Simulation summary

Crystal & Space group & System & Functional & Remark & Result \\
\hline
amorphous Ga-Zn-O with Ga:Zn = 1:1 & - & O atom (bonded to 2 Ga and 2 Zn at 1.85 to 2.36 Å), defect-free, quenched sample 4 & LAK on r²SCAN geometries & such values missed their lab check; a learned potential made the glass & ¹⁷O quadrupole coupling constant (C_Q) 3.37 MHz \\
bimolecular gas-phase exchange TaCl$_{5}$ + GeH$_{4}$ → TaHCl$_{4}$ + GeH$_{3}$Cl & - & - & ωB97M-V//ωB97X-D3(BJ) & not checked against measurements & ΔH$_{rxn}$ at 298 K 50.8 kJ mol⁻¹; Gibbs free energy change for the reaction at 100 °C and 1 bar 39.7 kJ mol⁻¹; Gibbs free energy change for the reaction at 200 °C and 1 bar 36.6 kJ mol⁻¹; Gibbs free energy change for the reaction at 300 °C and 1 bar 33.4 kJ mol⁻¹; Gibbs free energy change for the reaction at 400 °C and 1 bar 30.2 kJ mol⁻¹ \\
initially bare Ag(111), after adsorbing 1.2 S per nm² & - & reaction 1/2 S2(g) → S(surface), 0.86 nm² cell & r²SCAN+rVV10 & this method missed its lab check & mean differential reaction energy over the range from zero to this coverage -1.50 eV \\
O$_{3}$ on fluorinated α-Al$_{2}$O$_{3}$(1-102), terminal F density 8.2 nm⁻², bridging F density 8.2 nm⁻² & - & coverage 0.82 per nm², intact & RPBE-D3//r²SCAN+rVV10 & not checked against measurements; the surface is metastable, as it has a lower form; a bond of the surface opens & energy of adsorption, negative when adsorption is favorable -0.61 eV \\
one Re atom on free-standing monolayer InSe with one Se vacancy in the upper face & - & - & r²SCAN+rVV10 & not checked against measurements; a trap on the path costs more to leave; from below, a trap on the path costs more to leave; assumes that the spin changes freely; leaving the opening costs more & permeation barrier through the sheet from the upper side, relative to the adsorption site where the atom lands 1.20 eV; out-of-plane diffusion barrier across the sheet from the bottom side, from the landing site 0.80 eV \\
IrCp(CO)2 adsorbed on Ir(111) precovered with 1.2 (Cp) per nm² & - & 1.61 nm² cell & rev-vdW-DF2 & an adsorbate's ring lies on the surface, and has nearly left its metal & shortest Ir_ads–Ir_surf distance 2.58 angstrom; minimum bond length from adsorbed-species carbon to surface iridium 1.97 angstrom; longest C–C bond in the adsorbed species 1.52 angstrom; longest iridium-carbon bond length in the adsorbate 2.14 angstrom; longest carbon-oxygen bond length in the adsorbate 1.19 angstrom \\
diffusion of the Si self-interstitial along the coincidence interface of Si-terminated CoSi2(111) with two sheets of graphene & - & matched at 3:7 surface cells, rotated by 10.9°, graphene strained by 0.1% and 0.1% & rev-vdW-DF2 & the same calculation in r2SCAN missed its lab check; an idealized interface; the defect's lowest form includes an antisite, and might come apart & energy change on moving the defect from bulk CoSi$_{2}$ to the boundary (negative if energetically favourable) -1.44 eV \\
amorphous Ga-Zn-O with Ga:Zn = 1:5 & - & O atom (bonded to 1 Ga and 3 Zn; to 1 Ga and 2 Zn without the defect; 2.94 Å from the defect) at an O vacancy (charge 0; the missing O was bonded to 1 Ga and 3 Zn; nearest metals Ga at 1.4 Å, Zn at 1.7 Å, Zn at 2.0 Å, Zn at 2.3 Å and Zn at 3.4 Å) & DFT (r2SCAN) & not checked against measurements; a learned potential made the glass; with the core hole its sign may differ & initial-state O 1s core-level shift (CLS) from the mean O binding energy in the defect-free film 0.27 eV; change in the atom's initial-state O 1s binding energy on introducing the defect 0.47 eV \\
amorphous In-Ga-O with In:Ga = 1:2 & - & O atom (bonded to 1 In and 2 Ga; 3.50 Å from the defect) at interstitial H (charge -1; as a hydroxyl; nearest metals Ga at 2.4 Å, In at 2.7 Å, Ga at 2.8 Å, Ga at 3.1 Å and Ga at 3.2 Å) & LAK on r²SCAN geometries & such values missed their lab check; a learned potential made the glass; metals trap two of the electrons, and in HSE06 such forms are almost never as stable as charge +1; includes a lasting rearrangement of the glass & ¹⁷O quadrupole coupling constant (C_Q) -5.20 MHz \\
W(110), with half a layer of O in threefold hollows (2×1) & - & N atom (in C2H6N; bonded to 2 C, and to 2 W of the surface) of the adsorbed product of the step Hf(NMe2)4 → Hf(NMe2)3* + NMe2*, coverage 0.88 per nm² & PBEsol ΔSCF on r²SCAN+rVV10 geometries & not checked against measurements; the product may have lower forms & N 1s CLS (reference: N bonded to 2 C and Hf in gaseous Hf(NMe2)4, adsorbate-free surface WF added) 0.73 eV \\
AlN & - & Si–vacancy defect pair ($\mathrm{Si_{Al}}$–$\mathrm{Va_{Al}}$), charge 0, spin 1, about C1 symmetry, nucleus: Al with 4 N at 1.87 to 1.89 Å, 1.89 Å from the atom with the most spin & hybrid DFT (HSE06) & - & ²⁷Al quadrupolar coupling constant 3.80 MHz; asymmetry of the EFG tensor 0.71; local spin population from Voronoi analysis 0.004 electrons; local s-channel spin population (PAW-sphere projection) -0.003 electrons; net p-electron spin within the atom's projector augmented-wave sphere -0.004 electrons; d contribution to the site's PAW-sphere spin magnetisation 0.005 electrons \\
bixbyite In$_{2}$O$_{3}$ & No. 206 & Ti–vacancy defect pair ($\mathrm{Ti_{In}}$–$\mathrm{Va_{O}}$), on the In site with 6 O neighbours at a mean 2.19 Å, net spin 1 μB at charge +2 and 0 μB at charge +1, in a metastable form at charge +1 & hybrid DFT (HSE06) & a lower state was found; one charge is never the lowest (negative U); the pair isn't bound at some charges; from an extrapolated curve; such barriers missed their lab check, and real ones can be far lower & E$_{b}$,n (classical, CC diagram, q = +2 before capture) 0.08 eV; electron capture barrier from Marcus theory (initial charge state +2) 0.10 eV \\
GaN & - & B–N defect pair ($\mathrm{B_{Ga}}$–$\mathrm{N_{i}}$), charge -1, Cs symmetry, local vibrational mode: the 3rd highest of 10, shared by the defect's N and B & PBEsol at r²SCAN's lattice & - & ω$_{harm}$ 811 1/cm \\
hydroxylated monoclinic HfO2(-111), with 2.3 terminal OH and 2.3 bridging OH per nm² & - & reaction O-H* + AlBr3 → O-AlBr2* + HBr (first ligand exchange), 1.31 nm² cell & RPBE//r²SCAN+rVV10 & r2SCAN+rVV10 missed its lab check on barriers; a lower path may exist; other bonds change too; the saddle covers only part of the step; the saddle may be that of another motion & ΔE‡ from the start of the reaction path 0.68 eV; transition state energy E$_{TS}$ referenced to the non-interacting reactants -0.46 eV; largest energy rise from any state to any later state along the reaction coordinate, including product desorption 0.70 eV \\
fluorine-terminated bixbyite-type Y$_{2}$O$_{3}$(111) with a F surface density of 3.1 nm⁻² & - & top Y atom (originally bonded to 3 O and 3 F) carrying 3 H (the surface has 3 F fewer), 1.94 nm² cell & r²SCAN+rVV10 & - & QTAIM charge of the Y atom 2.13 e; sum of the Bader charges of the ligands -2.22 e; displacement of the Y atom away from the surface -0.03 angstrom; shortest Y-surface bond distance, d$_{min}$ 2.18 angstrom; residual coordination number of the Y atom to the surface 3 \\
HfSiO4 & I41/amd & Ti on Hf's site next to a vacancy of O, charge -1, spin 1/2, about Cs symmetry, nucleus: O with 1 Si at 1.68 Å and 2 Hf at 2.13 to 2.21 Å, 4.47 Å from the atom with the most spin & hybrid DFT (HSE06) & - & smallest-magnitude principal value of the ¹⁷O hyperfine tensor 2.25 MHz; intermediate-magnitude principal value of the ¹⁷O hyperfine tensor 2.36 MHz; ¹⁷O principal hyperfine coupling constant (largest in magnitude) 3.38 MHz; core spin-polarisation contribution to A$_{iso}$(¹⁷O) -0.33 MHz \\
reaction Sc(Me-amd)Cp2* → Sc(CH3NC(CH3)NCH2)Cp2* + H* on Al/Sc-terminated Al3Sc(111) precovered with 2.0 (Cp) per nm² & - & 2.03 nm² cell, Me-amd: N,N'-dimethylacetamidinate & r²SCAN+rVV10//rev-vdW-DF2 & the same calculation in rev-vdW-DF2 missed its lab check on clean surfaces' barriers & activation energy (E$_{a}$) relative to the adsorbed reactant state 1.22 eV; change in transition-state energy from the clean surface, with both energies relative to the gas 0.13 eV \\
gas-phase reaction Hf(N(CH3)2)3Cp + Si(NH2)4 → Hf(N(CH3)2)3(NH2) + Si(NH2)3(cyclo[CHCHCHCHCH]) & - & second reactant: a molecular model of an amino group; surface modeled: silicon nitride & r²SCAN-D4//ωB97X-D3(BJ) & not checked against measurements & ΔH$_{rxn}$ at 298 K 127.7 kJ mol⁻¹ \\
amorphous Ga-Zn-O with Ga:Zn = 5:1 & - & O atom (bonded to 3 Ga at 1.85 to 1.98 Å), defect-free, quenched sample 4 & r²SCAN with semicore states & such values missed their lab check; a learned potential made the glass & ¹⁷O quadrupole coupling constant (C_Q) 6.14 MHz \\
hydroxylated wurtzite ZnO(0001), with 5.6 bridging OH per nm² & - & surface O atom (bonded to H and Zn, and to Si of the adsorbate; 0.6 Å above the adsorbate-free surface's top heavy atom) beside intact adsorbed trisilylamine, coverage 0.92 per nm² & HSE06 ΔSCF on r²SCAN+rVV10 geometries & its lab check passed, but had no case like this; the slab has an unscreened polarization field; the slab's own field lowers the top's lines by roughly 0.2 eV against the substrate's; at best metastable, as a reacted form is lower; a bond of the surface opens & O 1s binding energy (referenced to the vacuum level of the adsorbate-free surface, calibrated to one measured line) 535.44 eV; O 1s relative binding energy (substrate line set to zero) 2.33 eV \\
GaP & - & Pt-for-Ga substitution, charge +1, spin 1, about Cs symmetry, nucleus: P with 1 Pt at 2.34 Å and 3 Ga at 2.38 to 2.39 Å, 2.34 Å from the atom with the most spin & r²SCAN on HSE06 geometries & the ground state is unsure; the isotropic part lacks core polarization & isotropic hfcc a(³¹P) 123 MHz; ³¹P anisotropic hyperfine coupling constant b (A∥ = a + 2b) 37.9 MHz \\
(3,3-dimethyl-1-butyne)dicobalt hexacarbonyl on the bare Ti(0001) surface & - & coverage 0.84 per nm², intact & vdW-DF2 & the same calculation in r2SCAN+rVV10 missed its lab check; partly dissociated, with a bond stretched by over 18%; at best metastable, as a reacted form is lower in r2SCAN+rVV10 & energy of adsorption, negative when adsorption is favorable -10.31 eV \\
Sb$_{2}$Te$_{3}$ & - & tellurium recoil atom, tetradymite structure, bonded to 3 Sb, 140-atom cell at 0 K, at r2SCAN+rVV10's lattice, kicked along [0.09 0.91 -1 0.08], 16° from pointing at a bonded neighbour, on a line that passes 0.8 Å from the Sb atom 2.9 Å ahead, one trajectory after a recoil of 17.2 eV & r²SCAN molecular dynamics & - & residual misplaced atom count (interstitial, shifted or anti-site) 1; like-atom replacement count 0.00; final PKA distance d$_{final}$ from its starting site 0.0 angstrom \\
F loss from NbF$_{5}$* to give NbF$_{4}$* and F* on the Si-terminated (10-12) facet of NbSi$_{2}$ already carrying 5.2 I adatoms per nm² & - & 1.53 nm² cell & rev-vdW-DF2 & this method missed its lab check on clean surfaces' barriers; the saddle is mainly another motion than the bond's breaking & activation energy (E$_{a}$) relative to the adsorbed reactant state 0.42 eV \\